trigonal At6 Cd1 Fr2 Sr1 [P3̄m1, no. 164], (112̄0) face by r2SCAN+rVV10 -> surface formation energy 0.17 J m⁻²
orthorhombic P2 Ru1 Zr1 [Immm, no. 71] by r2SCAN+rVV10 -> magnetization M 0.00 μ_B/atom
tetragonal C3 O6 [P4₁2₁2, no. 92] by HSE06 hybrid DFT -> calculated band gap Eg 6.95 eV
rhombohedral Cr1 Li1 O3 [R3c, no. 161], (112̄0) face by r2SCAN meta-GGA -> surface formation energy 0.34 J m⁻²